Computed values

compound; space group; system; functional; result
O8SnZr3; P-43m, no. 215; -; HSE06+BSE; "binding energy of the lowest direct exciton 0.674 eV; energy of the lowest bright exciton 5.208 eV; refractive index at 589 nm with excitons 2.228"
zinc tin phosphide (ZnSnP2); R3m, no. 160; at the lattice parameters of ZnSnAs2; DFT-r2SCAN; lowest optical phonon at the zone centre (negative if imaginary) 68.59 cm⁻¹
AgAu2CaZn2; P-3m1, no. 164; -3% equibiaxial strain in (0001), other strain components zero; BEEF-vdW; "density of states within about 0.2 eV of the Fermi level 0.385 states/eV per atom; energy relative to the unstrained cell 21.76 meV/atom; mean in-plane stress, positive in tension -6.159 GPa"
SrHfV2O8; C2/m; +1.5% uniaxial strain along [001]; DFT-r2SCAN; "lowest optical phonon at the zone centre (negative if imaginary) 29.29 cm⁻¹; mean electronic relative permittivity 3.586; long-wavelength refractive index (mean over directions) 1.894"